First-principles data

formula  case  method  remark  result
α-cristobalite SiO2(101) at a single-silanol coverage of 4.9 groups/nm²  etch step (*O)3Zr(OH) + HCl(g) → (*O)3ZrCl + H2O(g) (HCl replacing OH; Zr in place of the reacting Si atom), 1.63 nm² surface cell  HSE06-D3(BJ)//r²SCAN+rVV10 with a CCSD(T) cluster correction  r2SCAN+rVV10 missed its lab check on barriers; a higher saddle may lie on the way; the saddle covers only a later part of the step; the saddle may be that of another motion  ΔE‡ relative to the initial state of the path 0.36 eV; TS energy relative to isolated reactants -0.90 eV; overall barrier height (greatest energy of any state above any preceding one, desorption steps included) 0.84 eV
Si(111) covered by 1 ML H (one per top Si atom)  etch step (*Si)GeHF2 + H2O(g) → *SiH + GeHF2(OH)(g) (H2O breaking the last Ge-Si back bond), 1.15 nm² surface cell  ωB97M-V//r²SCAN+rVV10  r2SCAN+rVV10 missed its lab check on barriers  activation energy from the adsorbed state 2.15 eV; transition state energy with respect to the separated reactants 1.86 eV; reverse activation barrier relative to the adsorbed products 1.95 eV; overall barrier height with desorption, max(Ej − Ei) for state j after state i 2.15 eV